Computed values

CoSn6Sb (C2/m, No. 12), 121Sb Mössbauer effect
functional: r2SCAN
Sb Mössbauer shift δ (w.r.t. InSb): -1.00 mm/s
Sb quadrupole interaction eQV_zz: -4.10 mm/s
EFG V_zz (Sb): 9.36 ×10²¹ V/m²
η of the EFG at Sb: 0.70